* zinc-blende gallium phosphide [F-43m, cubic]: RPBE+D3 Poisson's ratio (Hill) 0.249, empirically estimated Vickers hardness 7.424 GPa, longitudinal wave velocity of the polycrystalline aggregate 6.086 km/s, shear sound speed (polycrystalline) 3.519 km/s, elastic Debye temperature θ_D 421.1 K; vs lab value: Poisson's ratio 0.305 (298 K), Knoop hardness 964 kgf/mm² (zincblende), longitudinal speed of sound 6.32 km/s (298 K), transverse speed of sound 3.75 km/s, Debye temperature 446 K (sphalerite)
* Nowotny–Juza lithium zinc arsenide: vdW-DF-C09 Poisson's ratio (Hill) 0.232, longitudinal wave velocity of the polycrystalline aggregate 5.107 km/s, shear sound speed (polycrystalline) 3.018 km/s, elastic Debye temperature θ_D 383.9 K